DFT results

[optB88-vdW//rev-vdW-DF2] Al(CH3)ClI adsorbed on Al/Cu-terminated θ-CuAl2(101) (remark: the same calculation in rev-vdW-DF2 missed its lab check on binding energies): ΔG_ads (harmonic approximation, 200 °C, 10 Pa) = -0.25 eV, ΔG_ads (harmonic approximation, 300 °C, 10 Pa) = 0.02 eV, ΔG_ads (harmonic approximation, 400 °C, 10 Pa) = 0.28 eV
[optB88-vdW//rev-vdW-DF2] Al(CH3)2F on the Al/Ru-terminated (110) surface of RuAl (remark: the same calculation in rev-vdW-DF2 missed its lab check on binding energies; some starts fell apart, so it may be short-lived): ΔG_ads (harmonic approximation, 200 °C, 10 Pa) = -0.40 eV, ΔG_ads (harmonic approximation, 300 °C, 10 Pa) = -0.12 eV, ΔG_ads (harmonic approximation, 400 °C, 10 Pa) = 0.15 eV
[rev-vdW-DF2] Al(CH3CH(CH2)CH3)3* on Al-terminated NiAl(100) (remark: this method missed its lab check on binding energies; some starts fell apart, so it may be short-lived): ΔG_ads (harmonic approximation, 200 °C, 10 Pa) = -0.33 eV, ΔG_ads (harmonic approximation, 300 °C, 10 Pa) = -0.03 eV, ΔG_ads (harmonic approximation, 400 °C, 10 Pa) = 0.28 eV